DFT (PBEsol) gives tetragonal La1 Si1 Zn3(100) (I4mm, #107) (8.3 Å thick film) a surface energy of 1.3 J/m2.
DFT (PBEsol) predicts that orthorhombic Ag1 Cu6(110) (Immm, #71) (4.2 Å thick film) has a work function of 4.8 eV.